## Ge2ON2 (space group #36), C_O
r2SCAN with HSE06 band edges results
(3+/4+) CTL above the VBM: 0.14 eV
(2+/3+) CTL above the VBM: 0.53 eV
(1−/0) CTL below the CBM: 0.73 eV

## Ti6FeSb2 (space group P-62m)
r2SCAN with spin–orbit coupling results
orbital moment of Fe for c-axis magnetisation: 0.032 μB
m_orb(Fe) for M ∥ a: 0.029 μB

## monoclinic HfO2 (space group #14), O_i-Nb_Hf associate
DFT (r2SCAN) results
E_bind for (Nb_Hf-O_i) (q = +3) from Nb_Hf (q = +1) + O_i (q = +2) (energy released on pairing): -0.39 eV
E_bind for (Nb_Hf-O_i) (q = +2) from Nb_Hf (q = +1) + O_i (q = +1) (energy released on pairing): -0.21 eV
E_bind for (Nb_Hf-O_i) (q = -1) from Nb_Hf (q = +1) + O_i (q = -2) (energy released on pairing): 0.66 eV
E_bind for (Nb_Hf-O_i) (q = -2) from Nb_Hf (q = 0) + O_i (q = -2) (energy released on pairing): 0.21 eV

## ScFe6Ga6 (space group #71)
r2SCAN with spin–orbit coupling results
MAE density: 0.15 MJ/m³
magneto-crystalline anisotropy energy E_MCA: 0.028 meV per magnetic atom
magnetocrystalline anisotropy field μ₀H_A: 0.45 T
κ (magnetic hardness): 0.52
upper bound on (BH)_max: 139 kJ/m³

## Li3TiV2O6 (space group #2)
r2SCAN with spin–orbit coupling results
m_orb(V) for M ∥ [−0.23 −0.27 1]: -0.027 μB
m_orb(V) for M ∥ [1 −0.65 −0.05]: -0.026 μB

## AlF3 (space group P4/mbm), holes
r2SCAN with spin–orbit coupling results
highest power factor normalised by the relaxation time at 300 K: 20 ×10¹⁰ W/(m K² s)
highest power factor normalised by the relaxation time at 600 K: 32 ×10¹⁰ W/(m K² s)
highest power factor normalised by the relaxation time at 900 K: 38 ×10¹⁰ W/(m K² s)

## BaBi3 (space group #63)
r2SCAN+rVV10 results
T_lum (film thickness 10 nm): 41 %

## K3GdSi2O7 (space group P63/mcm)
r2SCAN with spin–orbit coupling results
MAE density: -0.014 MJ/m³
magneto-crystalline anisotropy energy E_MCA: -0.018 meV per magnetic atom